Simulation summary

We ran r2SCAN+rVV10 on a vacuum-separated Hf₀.₅Zr₀.₅O₂ (001) slab containing 6 cation layers and constructed from the monoclinic structure (space group P21/c) (alternating Hf and Zr planes, 2 NH₃ adsorbed per 27 Å² cell on each surface) (remark: the same calculation in HSE06 missed its lab check; sensitive to the arrangement of H; the k-mesh can miss a band edge) and found that its E_vac − E_VBM(bulk) on the side with the higher vacuum level is 4.69 eV and its IP (bulk VBM, lower-vacuum-level side) is 4.51 eV.

We ran HSE06 on r2SCAN geometries on an O vacancy holding one H (charge 0; as H on metal; the missing O was bonded to 3 Ga; nearest metals Ga at 1.8 Å, Ga at 2.0 Å, Ga at 2.7 Å, Ga at 3.1 Å and Ga at 3.4 Å) in amorphous indium-gallium oxide (1:5 In:Ga) (remark: not checked against measurements; a learned potential made the glass; this form is never the stable one in HSE06) and found that its overall ESR hyperfine broadening from In, Ga and H nuclei (standard deviation σ) is 116.4 mT, its rms width of the whole ESR spectrum from In, Ga and H hyperfine coupling with the dominant nucleus omitted is 21.3 mT and its fractional spin participation ratio in a supercell of approximately 180 atoms is 0.024.

We ran DFT (PBEsol) on Cu(Cl) Σ11 (332)/[11̄0] symmetric tilt grain boundary, fcc Cu host with Cl at the boundary (1 solute atom per 1.20 nm²) (remark: only its sign in r2SCAN was checked against measurements) and found that its Rice-Wang change in work of separation per solute atom, solute at its most stable site on either fracture surface (negative if embrittling) is -3.02 eV.

We ran LC-ωPBE-D3(BJ)/SMD//B3LYP-D4 on the aqueous cleavage of the Si-H bond of SiH(SiH3)2-H (a cluster model of silicon) by water (no further explicit waters, etchant at 1 mol/L, direct path with no adduct) (remark: this method missed its lab check) and found that its G(reactant complex) − G(separated reactants) at 25 °C is 10.4 kJ mol⁻¹, its activation free energy ΔG‡ for Si–H scission with Si–O bond formation and H transfer at 25 °C (referenced to infinitely separated reactants) is 184.0 kJ mol⁻¹ and its ΔG of the product complex vs. separated reactants (25 °C) is -25.1 kJ mol⁻¹.